{"compound": "Si dangling bond (backed by three C) with added OH near the interface of nitrided SiO2 on the polar faces of 4H-SiC", "system": "interface 1 of nitrided SiO₂ on Si-face 4H-SiC (0001), 0.7 Å into the 4H-SiC", "method": "HSE06", "remark": "one site in one model; shallow levels aren't counted; a lower structure may be missing; its depth differs with its charge", "stable charge across the gap of 4H-SiC [e]": 0.00}